* cubic Al6 Cu1 Ru1 (Fm-3m, cubic): DFT-HSE06 computed band gap 0.0 eV
* orthorhombic Ba1 Cu1 Sc1 Te3 (Cmcm, orthorhombic): B3PW91 computed band gap 1.3 eV
* tetragonal Ge2 Ti2 Y1 (I4/mmm, tetragonal): DFT-HSE06 computed band gap 0.0 eV
* trigonal N2 Sr3 (P-3m1, trigonal): EV93 computed band gap 0.0 eV
* monoclinic H1 K1 Sn1 (P2_1/m, monoclinic): MS2 computed band gap 0.6 eV
* RuPt2Zn (I-4m2): DFT-HSE06 computed band gap 0.0 eV
* orthorhombic Fr2 S3 (Cmc2_1, orthorhombic): DFT-HSE06 computed band gap 2.4 eV
* tetragonal Ge1 O8 Ti2 Zr1 (I-4, tetragonal), using the Hf2ZrGeO8 cell parameters: PBEsol0 computed band gap 4.6 eV